Simulation summary

HfCl4 on the (101) surface of α-cristobalite SiO2 carrying 4.9 Cl atoms per nm², adsorbed as the whole molecule, 0.61 per square nanometre by r2SCAN+rVV10 -> shortest bond length between an Hf atom of the adsorbate and an Cl atom of the surface 3.13 Å, largest Δd(Hf-Cl) on adsorption 0.021 Å